* ordered Cd0.5Hg0.5Se0.5Te0.5 (P1), Cl_{Te} (site 2 of 3), 1 in every 9 substituted: r2SCAN lattice constant a 4.533 angstrom, cell parameter along the b axis 8.937 angstrom, c 10.08 angstrom, change in cell volume per atom 0.329 %
* fluorite-type CoSi2 (Fm-3m), Rh_{Si}, 1 in every 16 substituted: r2SCAN lattice constant a 5.335 angstrom, mean distance between the dopant and its 4 nearest neighbours 2.332 angstrom, change in cell volume per atom 1.130 %